Simulation summary

Task: estimate the r2SCAN result for a Nb2Mo3(100) slab (C2/m) (12.9 Å thick film).
Answer: surface energy per unit area 2.82 J m⁻²

Q: What does PBEsol give for a thin film exposing the (101) face of PtIn2 (thickness t ≈ 11 Å)?
A: The length of lattice vector a is 6.607 Å, the length of lattice vector b is 8.606 Å, the mean NN distance is 2.746 Å and the separation of the outermost nuclei along the surface normal is 9.267 Å.

Task: estimate the SOGGA result for Ce3YRh4P4 (C2) (remark: doubtful: it includes the strain energy of another functional's geometry).
Answer: ΔH_f -1.24 eV per atom

Q: What does SCAN+rVV10 give for ordered Cd0.5Hg0.5S (P-4m2) (remark: doubtful: it includes the strain energy of another functional's geometry)?
A: The ΔH_f is -0.48 eV per atom.

Q: What does TPSS give for Al2BP2As (P3m1)?
A: The electron effective mass m* is 0.34 m0.

Q: What does r2SCAN+rVV10 give for the (0001) surface of MnNi3 (P63/mmc) (8.1 Å film)?
A: The work function Φ is 4.63 eV.

Q: What does r2SCAN give for substitutional Fe on the W site (next to 4 V and 4 W) in NbVW2 (F-43m) (25% Fe doping)?
A: The DOS near E_F (about ±0.4 eV) is 0.618 states/eV per atom.

Q: What does r2SCAN+rVV10 give for MoRuNi (P21/m) (remark: doubtful: it includes the strain energy of another functional's geometry)?
A: The ΔH_f is -0.02 eV per atom.

Task: estimate the HSEsol result for PdPtF8 (Imm2).
Answer: calculated bandgap 2.55 eV

Task: estimate the PBEsol result for a ZrCoCu2(100) slab (I4/mmm) (3.6 Å thick film).
Answer: mean NN distance 2.390 Å, extent of the slab's atomic coordinates along the surface normal 2.296 Å and minimum nearest-neighbour distance 2.379 Å

Task: estimate the MS-B86bl result for substitutional Re on the Cu site in 2H β-CuCNS (1 out of 8) (remark: doubtful: it includes the strain energy of another functional's geometry).
Answer: substitution energy E_sub 4.58 eV

Task: estimate the r2SCAN result for substitutional Ca on the Zr site (15-fold site) in Mn5Si3-type Zr5Si3 (1 out of 20).
Answer: DOS near E_F (about ±0.4 eV) 0.483 states/eV per atom

Task: estimate the r2SCAN result for an ultrathin sheet of Hf2Zr2VSe10 (C2/m) (1L).
Answer: DOS near E_F (about ±0.2 eV) 0.160 states/eV per atom, spin polarization P close to the Fermi level 58.16 % and largest local spin magnetic moment μ_spin 1.344 μ_B

Q: What does mBEEF give for Cu substituting for Pd (site 2 of 4) in Pd9AgSn2 (P4/mmm) (1 in 18) (remark: doubtful: it includes the strain energy of another functional's geometry)?
A: The substitution energy E_sub is 0.15 eV.

Q: What does PBEsol+D3 give for the (100) surface of Mg2CdZn2Se5 (I-4m2) (6.2 Å film)?
A: The ionization potential is 5.57 eV.

Q: What does MGGAC give for MnPt5 (Cmmm)?
A: The DOS near E_F (about ±0.2 eV) is 0.660 states/eV per atom, the spin polarization P close to the Fermi level is 24.41 % and the largest local spin magnetic moment μ_spin is 4.102 μ_B.

Task: estimate the TASK result for a Na2AgCl3(100) slab (I4/mmm) (7.8 Å thick film).
Answer: ionization potential 5.32 eV

Task: estimate the r2SCAN result for the neutral Sr vacancy in Sr4PtAg (P4/mmm) (supercell size: 24 atoms).
Answer: DOS near E_F (about ±0.4 eV) 0.512 states/eV per atom

Q: What does PBEsol give for Sr2ScAg4Ge3 (P-4m2)?
A: The mean atomic volume is 21.6 Å3/atom.

Q: What does r2SCAN+rVV10 give for the (11-20) surface of SnGe3 (R-3) (10.3 Å film)?
A: The calculated bandgap is 0.00 eV.

Task: estimate the r2SCAN+D4 result for a Ba2AuN2(010) slab (C2/c) (6.4 Å thick film).
Answer: DOS near E_F (about ±0.2 eV) 0.660 states/eV per atom

Task: estimate the PBEsol result for Y3Ni2AuIn3 (P31m).
Answer: DOS near E_F (about ±0.4 eV) 0.607 states/eV per atom

Task: estimate the LDA result for a Ru2CoAl2(001) slab (I4/mmm) (7.0 Å thick film).
Answer: work function Φ 3.44 eV

Q: What does r2SCAN+D3(BJ)-ATM give for substitutional W on the In site in thortveitite-type In2Si2O7 (1 out of 6)?
A: The net spin magnetic moment per cell is 3 μ_B.

Task: estimate the HSE06 result for substitutional C on the Ge site in orthorhombic Cu2ZnGeS4 (1 out of 4).
Answer: calculated widest gap in the density of states around E_F 1.959 eV and calculated HOMO-LUMO energy gap ΔE_HL 1.959 eV
As measured, undoped Cu2ZnGeS4 (orthorhombic, Pmn21) has a band gap of 2.04 eV.

Task: estimate the HSE06 result for ZrAsS (Immm).
Answer: calculated bandgap 0.00 eV

Q: What does r2SCAN give for a Ga3As2Sb(110) slab (Cmc21) (12.1 Å thick film)?
A: The conduction band minimum below the vacuum level is 3.83 eV.

Task: estimate the HSE06 result for Ca2LaIr (Pnma) (remark: doubtful: it includes the strain energy of another functional's geometry).
Answer: ΔH_f -0.38 eV per atom

Task: estimate the r2SCAN result for Mg3La3Au2In (P-62m).
Answer: ΔH_f -0.61 eV per atom

Q: What does PET-OMat-S (machine-learned potential) give for CsRb2Au3Sb2 (R-3m)?
A: The G_VRH is 5.72 GPa, the Young's modulus E in the Hill approximation is 15.20 GPa, the C11 is 22.06 GPa, the C12 is 7.20 GPa, the C13 is 11.74 GPa and the C33 is 33.90 GPa.

Task: estimate the HSE12s result for a HgSb2(110) slab (I41/amd) (4.1 Å thick film).
Answer: calculated direct gap E_g,dir 1.057 eV

Q: What does HSE06 give for substitutional O on the N site (site 1 of 4) in ordered Hf0.125Zr0.875N (P-6m2) (4.17% O doping)?
A: The DOS near E_F (about ±0.4 eV) is 0.215 states/eV per atom.